Simulation summary

| formula | case | functional | remark | result |
|---|---|---|---|---|
| sapphire (Al2O3) | La_Al-Cu_i, charge state +1 | DFT-r2SCAN | such values missed their lab check, which had only other elements | initial-state Al 2p core-level binding energy shift relative to the pristine crystal for an atom 0.4 Å from the defect center 0.42 eV; initial-state Al 2p core-level binding energy shift relative to the pristine crystal for an atom 4.8 Å from the defect center 0.63 eV |
| rhombohedral perovskite AlLaO3 | V_O-V_O, charge state +2 | DFT-r2SCAN | such values missed their lab check, which had only other elements | initial-state Al 2p core-level binding energy shift relative to the pristine crystal for an atom 1.4 Å from the defect center 0.03 eV; initial-state La 3d core-level binding energy shift relative to the pristine crystal for an atom 2.3 Å from the defect center 0.07 eV; initial-state Al 2p core-level binding energy shift relative to the pristine crystal for an atom 3.0 Å from the defect center 0.30 eV; initial-state Al 2p core-level binding energy shift relative to the pristine crystal for an atom 3.2 Å from the defect center 0.30 eV; initial-state La 3d core-level binding energy shift relative to the pristine crystal for an atom 3.5 Å from the defect center 0.29 eV |